DFT results

Within DD-PBE0 on HSE06 geometries, carbon at the oxygen position in hexagonal lanthana (charge 0, spin 1, on the O site with 6 La at a mean 2.73 Å, about C2h symmetry, nucleus: La with 7 O at 2.36 to 2.74 Å, 5.14 Å from the atom with the most spin, mean of 4 alike) (remark: the isotropic part lacks core polarization) is found to have an isotropic part of the ¹³⁹La hyperfine tensor of 2.81 MHz and an anisotropic ¹³⁹La hyperfine coupling constant b (A∥ = a + 2b) of 0.34 MHz. Within ωB97M-V/SMD//B3LYP-D4, the third transition state in the aqueous oxidation of the Si-B bond of SiH2(OH)-BH3⁻ (a cluster model of boron-doped silicon) by H2SO5 (3 further explicit waters, etchant at 1 mol/L, its parts already together, multistep oxidation; at this point: H transfer) is found to have a Si-B WBO (bond to leaving group) of 0.35, a q_IAO(central Si) of 1.24 e and a q_IAO(leaving B) of -0.35 e. Nitrogen at the oxygen position in rutile germania (space group P42/mnm) (net spin 1 μB at charge +2 and 0 μB at charge +1, in a metastable form at charge +2) was studied in r²SCAN (remark: one charge is never the lowest (negative U); one charge would lose its carrier to a band; such energies were too low in their lab check), where its vertical emission energy for radiative capture of an electron by the defect in charge state +2 equals 0.88 eV and its vertical optical ionization energy, hole to the valence band, initial charge state +2 equals 1.63 eV. Within HSE, an O vacancy in amorphous In-W-Zn oxide (In:W:Zn = 3:1:2) (mean over 5 sites with 2 In + 2 Zn around the O site, Fermi level at the conduction band minimum, against ½O2) (remark: a learned potential made the glass; not checked against measurements; single trapped electrons weren't searched, and may be lower in hybrids; some of its traps are shallow in r2SCAN, and may ionise in a larger cell; at some sites another trap is over 1 eV lower) is found to have a formation energy in charge state 0 of 3.32 eV. Within rev-vdW-DF2, the band of the symmetric N-H stretch of NH2 bonded to two Hf (one mode per cell) at the reacting site before the step N-H* + SiMe3(NMe2) → N-SiMe3* + HNMe2 on aminated monoclinic HfO2(001) with surface densities of 3.8 bridging NH2/nm² and 3.8 bridging OH/nm² (1.1 nm² cell) is found to have an average length of the bonds undergoing the stretching vibration of 1.023 Å. Within HSE, an O vacancy with 2 N in place of 2 O beside it near the interface of amorphous La2O3 on amorphous SiO2 (1.8 Å into the amorphous La2O3 from interface 1) (remark: one site in one model; involves a charge at which two N have bonded as N2 or its anion; a lower electronic state wasn't relaxed; the defect moves or rebonds away from this site; includes a wider rearrangement of the stack; an unsure charge correction; this method missed its lab check) is found to have a +5/+4 trap level above the valence band edge of amorphous La2O3 of 2.61 eV and a +4/+2 trap level above the valence band edge of amorphous La2O3 of 2.74 eV. Within GGA-PBEsol, Co substituting for Si at the coincidence interface of tetragonal WSi2(110) with Ti-terminated TiN(111) (one solute atom per 0.71 nm², matched at 4:9 surface cells, rotated by 0.2°, TiN strained by 1.2% and 0.4%) (remark: the same calculation in r2SCAN missed its lab check; an idealized interface, with no sites tried inside the TiN; the conductor would break within itself first) is found to have a ΔW_sep per solute atom (Rice-Wang), solute on the WSi2 fracture surface, negative for embrittlement of -0.85 eV. Within HSE06 ΔSCF on r2SCAN+rVV10 geometries, an N atom (bonded to 2 C and Si, and to Ga of the surface) of intact adsorbed SiH2(NEt2)2 on a-InGaZnO4 with OH coverage of 6.9 nm⁻² (coverage 0.43 per nm²) (remark: its lab check passed, but had no case like this; one small patch, and a learned potential made the glass; the surface is metastable, as it has a lower form; at best metastable, as a reacted form is lower; a bond of the surface opens) is found to have a N 1s core ionization energy (relative to the vacuum level of the surface with no adsorbate, calibrated using one experimental peak) of 403.65 eV. the reaction SiH3Cl* → SiH2Cl* + H* on Si-terminated C54-TiSi2(111) precovered with 5.9 I per nm² (1.36 nm² cell) was studied in RPBE//rev-vdW-DF2 (remark: not checked against measurements; the surface itself rearranges; the layer has a lower arrangement that the search missed), where its energy of reaction with all species adsorbed separately equals 0.71 eV. an interfacial N dangling bond backed by three Ga, with F added, in Al2O3/GaN(0001) (1.2 Å into the GaN from interface 2, the N face, (000-1), of GaN against Al2O3) was studied in HSE (remark: one site in one model; the site was built around H, so may be tight; a lower structure may be missing; not checked against measurements), where its binding energy of F relative to an interstitial F 5.1 Å into the GaN, E_F at the VBM of GaN (positive = bound) equals 2.36 eV. Within DD-RSH-CAM, arsenic at the indium position in InAlP2 (space group P-4m2) is found to have an emission FWHM at room temperature for hole capture in charge state 0 of 0.27 eV. the gas-phase protolysis SiH2I2 + CH3SH → SiH2ISCH3 + HI was studied in PBE0-D3(BJ)//ωB97X-D3(BJ) (remark: the same calculation in ωB97M-V missed its lab check on activation energies; part of the path wasn't followed, so the barrier may be higher), where its activation enthalpy ΔH‡ at 298 K for the singlet pathway from isolated reactants equals 47.7 kJ mol⁻¹. An O atom (bonded to 1 In, 2 Ga and 1 Zn; to 1 In, 1 Ga and 1 Zn without the defect; 3.19 Å from the defect) at an O vacancy with one H 2.9 Å away (charge -1; as H on metal; the missing O was bonded to 2 Ga and 1 Zn; the metals nearest to the vacant site are In at 2.1 Å, In at 2.1 Å, Zn at 2.2 Å, Zn at 3.3 Å and Ga at 3.4 Å) in amorphous 2:1:2 indium-gallium-zinc oxide was studied in LAK on r2SCAN geometries (remark: such values missed their lab check; a learned potential made the glass; it may ionize in a larger cell; metals trap two of the electrons, and in HSE06 such forms are almost never as stable as charge +1; includes a lasting rearrangement of the glass), where its oxygen-17 quadrupolar coupling C_Q equals 4.70 MHz. Within PW6B95-D3(BJ)//ωB97X-D3(BJ), the reactant complex of the gas-phase protolysis Ni(EtCp)2 + N2H4 → Ni(NH2NH)(EtCp) + EtCpH (triplet; EtCpH: 1-ethylcyclopentadiene) (remark: not checked against measurements) is found to have a ΔH(298 K) relative to separated reactants of -13.1 kJ mol⁻¹. The etch reaction InF3(s) + 2 Hdmae(g) → InF(dmae)2(g) + 2 HF(g) (dmae = 2-dimethylaminoethoxide) of bulk InF3 (space group R-3c) was studied in RPBE//r2SCAN+rVV10 (remark: only r2SCAN+rVV10 has a lab check's verdict), where its overall ΔE per removed atom equals 1.49 eV. Within HSE, nitrogen vacancy near the Si3N4/Si(111) interface (2.4 Å into the amorphous Si3N4 from interface 1, at a site bonded to 3 Si) (remark: one site in one model) is found to have an integrated spin density in charge state 0 of 1 μ_B, a smallest Si-Si interatomic distance across the vacant site (charge state 0) of 2.59 Å and a largest atomic Hirshfeld spin population, on Si, charge state 0 of 0.47 μ_B. An ordered monolayer of the thiol C10H5F17S (R-SH → RS* + ½ H2, R = 1H,1H,2H,2H-perfluorodecyl) on clean NiAl(110) surface (3.46 molecules per nm², 2 per cell) was studied in optB88-vdW on rev-vdW-DF2 geometries (remark: not checked against measurements), where its reaction energy per molecule relative to the uncoated surface and gas-phase molecules (negative = favorable) equals -2.19 eV. Within B2GP-PLYP-D3(BJ)//ωB97X-D3(BJ), the gas-phase dissociative electron attachment e⁻ + YPhCl2 → YCl2⁻ + Ph (remark: not checked against measurements) is found to have a thermochemical onset at 0 K of 1.94 eV. Within r2SCAN+rVV10//rev-vdW-DF2, the reaction MoCp(CO)(NO)* → MoCp(NO)* + CO* on Mo(111) (remark: this method puts whole depositions too far uphill) is found to have an energy of reaction with all species adsorbed separately of 0.11 eV. Within HSE06 ΔSCF, an added S atom (bonded to 3 Al at 2.23 to 2.25 Å; 0.7 Å into the Al0.25Ga0.75N from the interface at the N face (000-1) of Al0.25Ga0.75N) at an N dangling bond (backed by three Al) with S in place of the N (charge 0; 0.7 Å into the Al0.25Ga0.75N from the interface at the N face (000-1) of Al0.25Ga0.75N) in a stack of Al2O3 on (0001)-oriented Al0.25Ga0.75N (remark: atoms' shifts narrowly missed their lab check; one small model of the interface; the glass has partly ordered) is found to have a S 2p3/2 BE referenced to the Al0.25Ga0.75N VBM (calibrated to a single experimental peak) of 159.75 eV. Within optB86b-vdW on r2SCAN geometries, cadmium at the phosphorus position in molybdenum phosphide (space group P-6m2) (rich limits set by the pure elements or spontaneous vacancies, ignoring other compounds) (remark: not checked against measurements) is found to have a solution energy of Cd under Mo-rich conditions, relative to bulk Cd of 2.45 eV and a solution energy of Cd under P-rich conditions, relative to bulk Cd of 3.83 eV. Within r²SCAN, an oxygen-site vacancy adjacent to yttrium at the zirconium position in zircon-type ZrSiO4 (charge +1) is found to have a QTAIM charge of a single O atom 2.1 Å away from the defect centre of -1.51 e, an average Bader charge of 3 O atoms 2.4 Å from the defect center of -1.51 e, a QTAIM charge of a single O atom 2.5 Å away from the defect centre of -1.51 e, a QTAIM charge of a single Si atom 3.0 Å away from the defect centre of 3.19 e, a QTAIM charge of a single Zr atom 3.0 Å away from the defect centre of 2.74 e and an average Bader charge of 2 O atoms 3.2 Å from the defect center of -1.50 e. Within PBEsol ΔSCF on HSE06 geometries, a Si atom (bonded to 4 O at 1.62 to 1.63 Å; 1.8 Å from the defect's centre; 4.2 Å into the amorphous Si4O5N2 from the interface) at an N vacancy (charge 0; spin moment 1 μB; 3.0 Å into the amorphous Si4O5N2 from the interface) in a stack of Si4O5N2/Si(001) stack (remark: atoms' shifts narrowly missed their lab check; one small model of the interface; atoms move off their sites; the frozen core made Si's shifts 12% too large in test molecules) is found to have a ΔE_B^initial(Si 2p) vs. the same atom without the defect of 0.05 eV and a final-state relaxation contribution to the Si 2p BE shift vs. the same atom with no defect of 0.10 eV. Co on Al's site in wurtzite AlN (space group P63mc) (charge 0, spin 2, about Cs symmetry, nucleus: Al with 4 N at 1.88 to 1.90 Å, 3.12 Å from the atom with the most spin, mean of 2 alike) was studied in DD-PBE0 on HSE06 geometries (remark: the isotropic part lacks core polarization), where its a_iso(²⁷Al) equals 1.36 MHz and its b(²⁷Al) = (A_∥ − A_iso)/2 equals 0.65 MHz.